Computed values

| Formula | Symmetry | Case | Functional | Result | expt. |
|---|---|---|---|---|---|
| Cr3O5 | P-1 | - | r²SCAN+U | bulk modulus 154 GPa | - |
| TlCuThTe3 | Pnma | temperature: 300 | DFT-r2SCAN | lattice thermal conductivity in its best direction at 300 K by the Boltzmann equation in r2SCAN 0.66 W/(m K); mean lattice thermal conductivity with one isotope of each element at 300 K by the Boltzmann equation in r2SCAN 0.58 W/(m K); share of the heat-carrying phonons' scattering that is by four-phonon collisions at 300 K by the Boltzmann equation in r2SCAN 10.8 %; free path beyond which half of the heat is carried at 300 K by the Boltzmann equation in r2SCAN 19.2 nm; lattice thermal conductivity along a at 300 K by the Boltzmann equation in r2SCAN 0.55 W/(m K); lattice thermal conductivity along b at 300 K by the Boltzmann equation in r2SCAN 0.66 W/(m K) | - |
| Al4Si3O12 | I4122 | - | DFT-r2SCAN | lattice thermal conductivity along a at 300 K by the Boltzmann equation in r2SCAN 11.35 W/(m K); lattice thermal conductivity along b at 300 K by the Boltzmann equation in r2SCAN 11.35 W/(m K); lattice thermal conductivity along c at 300 K by the Boltzmann equation in r2SCAN 8.85 W/(m K); free path beyond which half of the heat is carried at 300 K by the Boltzmann equation in r2SCAN 53.7 nm; mean lattice thermal conductivity with one isotope of each element at 300 K by the Boltzmann equation in r2SCAN 10.53 W/(m K); share of the heat-carrying phonons' scattering that is by four-phonon collisions at 300 K by the Boltzmann equation in r2SCAN 2.2 % | - |
| tin telluride (SnTe) | Pnma, No. 62 | - | HSE06 with spin-orbit coupling | computed band gap 0.37 eV | SnTe (NaCl type, Fm-3m): band gap = 0.18 eV (300 K) |